Calculated properties

amorphous InGaZnO4 of low density (5.53 g/cm³), O atom (bonded to 1 Ga and 2 Zn; to 2 Ga and 2 Zn without the defect; 3.28 Å from the defect) at interstitial H (charge +1; as a hydroxyl; nearest metals Zn at 2.5 Å, Zn at 2.5 Å, In at 2.8 Å, Zn at 3.4 Å and In at 3.5 Å) by r2SCAN (remark: not checked against measurements; a learned potential made the glass; without the cell's charged background, about 0.2 eV higher per unit of positive charge; with the core hole its sign may differ) -> initial-state O 1s binding energy relative to the average for oxygen in the defect-free film -0.07 eV, O 1s binding energy shift in the initial-state approximation, relative to the same atom without the defect 0.08 eV
amorphous indium gallium zinc oxide with an atomic ratio of In:Ga:Zn = 3:1:2, O atom (bonded to 3 Ga; 3.58 Å from the defect) at an O vacancy holding one H (charge -1; as H on metal; the missing O was bonded to 2 In and 2 Zn; nearest metals In at 1.3 Å, In at 1.7 Å, In at 2.8 Å, Zn at 3.8 Å and Ga at 3.8 Å) by r2SCAN (remark: not checked against measurements; a learned potential made the glass; metals trap two of the electrons, and in HSE06 such forms are almost never as stable as charge +1; without the cell's charged background, about 0.2 eV higher per unit of positive charge; with the core hole its sign may differ) -> initial-state O 1s binding energy relative to the average for oxygen in the defect-free film 0.79 eV, O 1s binding energy shift in the initial-state approximation, relative to the same atom without the defect -0.03 eV
amorphous indium gallium zinc oxide with an atomic ratio of In:Ga:Zn = 1:1:2, O atom (bonded to 2 In and 2 Zn; 3.07 Å from the defect) at an O vacancy holding one H (charge +1; as H on metal; the missing O was bonded to 2 In and 2 Zn; nearest metals Zn at 1.9 Å, In at 2.1 Å, In at 2.5 Å, Zn at 3.0 Å and Ga at 3.4 Å) by r2SCAN (remark: not checked against measurements; a learned potential made the glass; without the cell's charged background, about 0.2 eV higher per unit of positive charge; with the core hole its sign may differ) -> initial-state O 1s binding energy relative to the average for oxygen in the defect-free film 0.16 eV, O 1s binding energy shift in the initial-state approximation, relative to the same atom without the defect 0.10 eV
Al2O3/InP(001) stack (In-terminated substrate), model's only O atom bonded to one Al and one In in the amorphous Al2O3 in a stack by PBEsol on HSE06 geometries (remark: atoms' shifts narrowly missed their lab check; one small model of the interface) -> initial-state O 1s core-level shift relative to the mean line inside amorphous Al2O3 -0.01 eV